{"formula": "RuSi", "sg": "Pm-3m, #221", "case": "iridium diffusing by the vacancy mechanism, occupying the Ru lattice site, associated with a missing Ru atom", "xc": "r²SCAN", "QTAIM (Bader) net atomic charge of Ir at the saddle point [e]": -1.54, "transition-state iridium magnetic moment [μ_B]": 0, "transition-state relaxation volume [Å^3]": 3.7, "closest Ir-Si contact in the saddle-point configuration [angstrom]": 2.50, "closest Ir-Ru contact in the saddle-point configuration [angstrom]": 2.87}
{"formula": "clean Ir(111) surface", "case": "surface Ir atom (bonded to 9 Ir, and to C of the adsorbate; 0.1 Å above the adsorbate-free surface's top heavy atom; one of 2 alike) beside the adsorbed product of the step Et* → CH2=CH2* + H* (earlier: Et is adsorbed alone), θ = 0.98 nm⁻²", "xc": "r2SCAN on r2SCAN+rVV10 geometries", "remark": "the product may have lower forms", "Bader charge on Ir in the ground state [e]": 0.06, "final-state Bader charge of Ir, including the core-hole charge [e]": -0.12}